{"compound": "Hf2Ti2S4TeSe3", "system": "sheet", "method": "r2SCAN", "a-axis lattice constant [angstrom]": 7.261, "lattice constant b [angstrom]": 12.57, "average nearest-neighbour interatomic distance [angstrom]": 2.513, "separation of the outermost nuclei along the surface normal [angstrom]": 3.397, "smallest first-neighbour distance of titanium [angstrom]": 2.432, "maximum first-shell bond length around titanium [angstrom]": 2.792}
{"compound": "CoCuZn4Hg4", "space_group": "Cmm2, #35", "system": "uniaxially strained by -1.2% along [100]", "method": "PBE", "a-axis lattice constant [angstrom]": 5.940, "lattice constant b [angstrom]": 8.359, "lattice constant c [angstrom]": 16.62, "density ρ [g/cm³]": 9.551, "average nearest-neighbour interatomic distance [angstrom]": 2.512, "smallest first-neighbour distance of copper [angstrom]": 2.447}